## HfZrO4 (Pc), Si on Hf's site next to interstitial O, polar orthorhombic phase, Hf and Zr in alternate (001) planes, charge +1, spin 1/2, about C1 symmetry, nucleus: O with 1 Si at 1.80 Å, 2 Zr at 2.12 to 2.79 Å and 1 Hf at 2.31 Å, 2.49 Å from the atom with the most spin
r2SCAN on HSE06 geometries results
remark: this charge is never the stable one; in a test radical the isotropic part was over 25% off the all-electron value
isotropic ¹⁷O hyperfine coupling a: -4.96 MHz
axial ¹⁷O hyperfine coupling b (A∥ = a + 2b): -3.84 MHz

## monoclinic ZrO2 (P2_1/c, No. 14), Ti–Hf defect pair (Ti(Zr)–Hf(Zr)), charge -1, spin 1/2, about C1 symmetry, nucleus: O with 3 Zr at 2.14 to 2.25 Å and 1 Ti at 2.20 Å, 2.2 Å from the atom with the most spin
PBEsol on HSE06 geometries results
isotropic ¹⁷O hyperfine coupling a: 2.60 MHz
axial ¹⁷O hyperfine coupling b (A∥ = a + 2b): -1.56 MHz
quadrupole coupling eQVzz/h of ¹⁷O: -0.61 MHz
net spin on the atom (in its Voronoi cell): 0.011 electrons

## C-type Y2O3, vacancy–Hf defect pair (V(O)–Hf(Y)), charge 0, spin 1/2, on the Y site with 6 O at a mean 2.28 Å, about C1 symmetry, nucleus: O with 4 Y at 2.22 to 2.29 Å, 4.28 Å from the atom with the most spin
r2SCAN on HSE06 geometries results
remark: in a test radical the isotropic part was over 25% off the all-electron value
isotropic ¹⁷O hyperfine coupling a: -14.9 MHz
axial ¹⁷O hyperfine coupling b (A∥ = a + 2b): -3.16 MHz

## monoclinic HfO2 (P2_1/c, No. 14), vacancy–W defect pair (V(O)–W(Hf)), charge +2, spin 1, on the O site with 3 Hf at a mean 2.08 Å, about C1 symmetry, nucleus: O with 1 W at 1.93 Å and 2 Hf at 2.12 to 2.22 Å, 1.93 Å from the atom with the most spin
PBEsol on HSE06 geometries results
isotropic ¹⁷O hyperfine coupling a: 1.56 MHz
axial ¹⁷O hyperfine coupling b (A∥ = a + 2b): -3.60 MHz
quadrupole coupling eQVzz/h of ¹⁷O: 2.65 MHz
net spin on the atom (in its Voronoi cell): 0.064 electrons

## alpha-Al2O3, Sc atom occupying an Al lattice site (Sc(Al)), charge -1, spin 1/2, about C1 symmetry, nucleus: O with 3 Al at 1.81 to 1.95 Å and 1 Sc at 2.19 Å, 2.19 Å from the atom with the most spin, the highest in isotropic coupling's size of 3 such
DD-PBE0 on HSE06 geometries results
isotropic ¹⁷O hyperfine coupling a: -6.13 MHz
axial ¹⁷O hyperfine coupling b (A∥ = a + 2b): -1.57 MHz
quadrupole coupling eQVzz/h of ¹⁷O: 2.96 MHz
net spin on the atom (in its Voronoi cell): 0.019 electrons

## alpha-quartz SiO2, Ga–As defect pair (Ga(Si)–As(Si)), charge +1, spin 1/2, about C1 symmetry, nucleus: O with 1 Si at 1.60 Å and 1 Ga at 1.75 Å, 3.01 Å from the atom with the most spin
HSE06 results
remark: HSE06, which gave the structure, may spread the hole too far
isotropic ¹⁷O hyperfine coupling a: 0.00 MHz
axial ¹⁷O hyperfine coupling b (A∥ = a + 2b): -4.57 MHz
quadrupole coupling eQVzz/h of ¹⁷O: -5.52 MHz
field-gradient asymmetry η: 0.53
net spin on the atom (in its Voronoi cell): 0.024 electrons
net p spin on the atom (in its PAW sphere): 0.022 electrons

## beta-Ga2O3 (C2/m), F on O's site next to Li on Ga's site, charge 0, spin 1/2, on the Ga site with 4 O at a mean 1.84 Å and the O site with 3 Ga at a mean 1.91 Å, about C1 symmetry, nucleus: O with 2 Ga at 1.89 to 2.02 Å and 1 Li at 1.95 Å, with the most spin
HSE06 results
isotropic ¹⁷O hyperfine coupling a: -58.6 MHz
axial ¹⁷O hyperfine coupling b (A∥ = a + 2b): -128 MHz
quadrupole coupling eQVzz/h of ¹⁷O: -12.7 MHz
field-gradient asymmetry η: 0.51
net spin on the atom (in its Voronoi cell): 0.839 electrons
net s spin on the atom (in its PAW sphere): 0.013 electrons

## argutite (GeO2), Tc atom occupying a Ge lattice site (Tc(Ge)), charge -1, spin 1, about D2h symmetry, nucleus: O with 3 Ge at 1.85 to 1.93 Å, 3.47 Å from the atom with the most spin, mean of 4 alike
PBEsol on HSE06 geometries results
isotropic ¹⁷O hyperfine coupling a: -2.80 MHz
axial ¹⁷O hyperfine coupling b (A∥ = a + 2b): -0.28 MHz
quadrupole coupling eQVzz/h of ¹⁷O: 7.75 MHz
net spin on the atom (in its Voronoi cell): 0.002 electrons

## rutile TiO2, Zn atom occupying a Ti lattice site (Zn(Ti)), charge -1, spin 1/2, about Cs symmetry, nucleus: O with 3 Ti at 1.91 to 2.04 Å, 2.77 Å from the atom with the most spin, mean of 2 alike
PBEsol on HSE06 geometries results
remark: this charge is never the stable one
isotropic ¹⁷O hyperfine coupling a: -2.23 MHz
axial ¹⁷O hyperfine coupling b (A∥ = a + 2b): -5.05 MHz
quadrupole coupling eQVzz/h of ¹⁷O: 1.13 MHz
net spin on the atom (in its Voronoi cell): 0.031 electrons

## wurtzite ZnO (P6_3mc, No. 186), vanadium atom occupying a Zn lattice site, charge +1, spin 1, about C3v symmetry, nucleus: O with 1 V at 1.91 Å and 3 Zn at 2.02 to 2.04 Å, 1.91 Å from the atom with the most spin, mean of 3 alike
DD-PBE0 on HSE06 geometries results
isotropic ¹⁷O hyperfine coupling a: 2.82 MHz
axial ¹⁷O hyperfine coupling b (A∥ = a + 2b): 1.93 MHz
quadrupole coupling eQVzz/h of ¹⁷O: -0.36 MHz
net spin on the atom (in its Voronoi cell): 0.029 electrons

## rutile SnO2 (P4_2/mnm, No. 136), vacancy–Nb defect pair (V(Sn)–Nb(Sn)), charge -2, spin 1/2, about C1 symmetry, nucleus: O with 2 Sn at 2.06 to 2.10 Å, with the most spin
PBEsol on HSE06 geometries results
isotropic ¹⁷O hyperfine coupling a: -23.3 MHz
axial ¹⁷O hyperfine coupling b (A∥ = a + 2b): -95.7 MHz
quadrupole coupling eQVzz/h of ¹⁷O: -8.46 MHz
net spin on the atom (in its Voronoi cell): 0.663 electrons

## MgO (Fm-3m), F on O's site next to Sc on Mg's site, charge 0, spin 1, about Cs symmetry, nucleus: O with 5 Mg at 2.02 to 2.14 Å and 1 Sc at 2.19 Å, 2.19 Å from the atom with the most spin, mean of 2 alike
r2SCAN on HSE06 geometries results
remark: the ground state is unsure; in a test radical the isotropic part was over 25% off the all-electron value
isotropic ¹⁷O hyperfine coupling a: -25.1 MHz
axial ¹⁷O hyperfine coupling b (A∥ = a + 2b): -3.19 MHz

## zircon-type HfSiO4, vacancy–Ti defect pair (V(O)–Ti(Hf)), charge +1, spin 1/2, about Cs symmetry, nucleus: O with 1 Si at 1.62 Å, 1 Ti at 2.07 Å and 1 Hf at 2.29 Å, 2.07 Å from the atom with the most spin, mean of 2 alike
PBEsol on HSE06 geometries results
isotropic ¹⁷O hyperfine coupling a: 5.52 MHz
axial ¹⁷O hyperfine coupling b (A∥ = a + 2b): -0.85 MHz
net spin on the atom (in its Voronoi cell): 0.007 electrons